Calculations on Sn substituting for Si in SrSiO3 (space group Pm-3m) (1 in 8) with PBEsol yield a ΔE_sub of 3.46 eV.

Calculations on the (001) surface plane of Ni4CuSe8 (space group F-43m) (9.9-Å-thick slab) with HSE06 yield an electron work function of 5.50 eV.

With HSE06, we obtain for the (110) surface of RuRhAlSi (space group F-43m) (8.3 Å film) (remark: doubtful: it includes the strain energy of another functional's geometry) a surface energy per unit area of 1.83 J/m^2.

With r2SCAN, we obtain for Se replacing I (site 1 of 2) in cesium chromium triiodide (space group Pbcn) (site fraction 1/24) a total magnetic moment per cell of 31 μ_B and a maximum atom-resolved spin moment of 3.807 μ_B.

Calculations on the (100) surface plane of RbBaBr3 (space group Pmmn) (7.3-Å-thick slab) with vdW-DF3-opt2 yield a calculated E_g^dir of 3.500 eV.

Calculations on Zr5S4 (space group I4/m) with r2SCAN yield a calculated energy gap of 0.00 eV.

With PBEsol, we obtain for Sc3CoIn2 (space group P4/mmm) a DOS within ~0.4 eV of E_F of 0.611 states/eV per atom, a spin polarization near E_F of -5.10 % and a maximum atom-resolved spin moment of 0.840 μ_B.

With r2SCAN+SOC, we obtain for the (100) surface of CaAuCuGe2 (space group I-4m2) (4.2 Å film) (remark: doubtful) a DOS within ~0.2 eV of E_F of 0.389 states/eV per atom.

Calculations on Si replacing Ga (4-fold site) in Ca2AgGa3Al4 (space group C222) (site fraction 1/9) with PBEsol (remark: doubtful: it relaxed to a cell whose proportions differ from the given one's by over 8%) yield a ΔE_sub of 0.28 eV.

With r2SCAN, we obtain for the (10-10) surface plane of Co2AuCuSn4 (space group P-3m1) (3.5-Å-thick slab) (remark: doubtful) a net magnetization of 0.47 μB/atom.

With r2SCAN-L, we obtain for Ga2AlP2As (space group Fmmm) a DOS within ~0.4 eV of E_F of 0.440 states/eV per atom.

With PBEsol, we obtain for a neutral S-on-Pt antisite defect in PtSTe (space group P2_1/m) (24-atom supercell, elemental reference states) an E_form of 1.64 eV.

With SG4, we obtain for W2MoS4Te2 (space group Cm) (remark: doubtful: it includes the strain energy of another functional's geometry) a formation energy per atom of -0.64 eV/atom.

With r2SCAN+D3(BJ)-ATM, we obtain for Ca replacing Ag (site 4 of 4) in Ag4HgGe2S7 (space group Cc) (site fraction 1/8) (remark: doubtful: it includes the strain energy of another functional's geometry) a ΔE_sub of -2.89 eV.

Calculations on a neutral Pd-on-Pt antisite defect in Pt2Pd7 (space group P-62m) (Pd-rich limit, 27-atom supercell) with MS1 (remark: doubtful: it includes the strain energy of another functional's geometry) yield an E_form of 0.34 eV.

Calculations on S substituting for Te (site 3 of 4) in Hg2Zn3SeTe4 (space group Cm) (1 in 12) with mBEEF (remark: doubtful: it includes the strain energy of another functional's geometry) yield a ΔE_sub of -0.05 eV.

With SG4, we obtain for the (010) surface plane of K2HgTe2 (space group C2/m) (7.0-Å-thick slab) an electron affinity of 2.79 eV.

With HSE06, we obtain for NiAl5 (space group P4/mmm) a DOS within ~0.2 eV of E_F of 0.301 states/eV per atom.

With PET-OMat-S (machine-learned potential), we obtain for FeIr3Zn2 (space group Cmmm) (remark: without LO-TO splitting) a highest optical phonon frequency at Γ of 247 cm^-1.

Calculations on Ga4AlP4Sb (space group Cm) with PBEsol yield an average volume per atom of 21.6 Å3/atom.

Calculations on Na2SnCl4 (space group Cmmm) with PET-OMat-S (machine-learned potential) yield a formation energy per atom of -1.62 eV/atom.

With r2SCAN, we obtain for Ag2ZnAlTe4 (space group C2) an average volume per atom of 30.3 Å3/atom.

Calculations on the neutral Ge vacancy (next to 3 Si and 1 Sn) in SnSi2Ge3 (space group P2_1) (cell size N_atoms = 24) with HISS yield a DOS within ~0.4 eV of E_F of 0.136 states/eV per atom.

Calculations on TiCo4Cu (space group F-43m) with r2SCAN (remark: doubtful) yield a DOS within ~0.4 eV of E_F of 0.904 states/eV per atom, a spin polarization near E_F of -52.63 % and a maximum atom-resolved spin moment of 1.759 μ_B.

With r2SCAN, we obtain for Mg2AgInS4 (space group Cm) a mean nearest-neighbour (NN) distance of magnesium for a coordination number of 4 of 2.457 Å.

With BEEF-vdW, we obtain for a neutral Fe-on-Y antisite in Y2FeC4 (space group Ibam) (28-atom cell) a DOS within ~0.4 eV of E_F of 0.306 states/eV per atom, a spin polarization near E_F of -17.90 %, a total magnetic moment per cell of 3.07 μ_B and a maximum atom-resolved spin moment of 2.468 μ_B.

Calculations on Fe5Co7Pt2 (space group C2/m) with vdW-DF yield a DOS within ~0.4 eV of E_F of 0.861 states/eV per atom, a spin polarization near E_F of -59.73 % and a maximum atom-resolved spin moment of 2.812 μ_B.

With optB88-vdW, we obtain for BaIr2Sn2 (space group I4/mmm) a DOS within ~0.2 eV of E_F of 0.336 states/eV per atom.

With r2SCAN+D3(BJ), we obtain for Ge substituting for Al in TaPt6Al (space group P4/mmm) (1 in 4) a DOS within ~0.4 eV of E_F of 0.342 states/eV per atom.

Calculations on the neutral Pt vacancy (site 2 of 3) in IrPt3Ge4 (space group Pm) (32-atom supercell, elemental reference states) with r2SCAN yield an E_form of 1.43 eV.

With optB88-vdW, we obtain for a neutral Pt vacancy (site 4 of 4) in ZrTi2Pt9 (space group P4/mmm) (24-atom cell, from the pure elements) (remark: doubtful: it includes the strain energy of another functional's geometry) an E_form of 1.76 eV.

With r2SCAN+rVV10, we obtain for W replacing Hg in tiemannite (mercuric selenide) (site fraction 1/16) (remark: doubtful: the moment doesn't fit the electron count, so bands are partly filled on this k-mesh) a calculated energy separation between the highest filled and lowest empty states of 0.000 eV.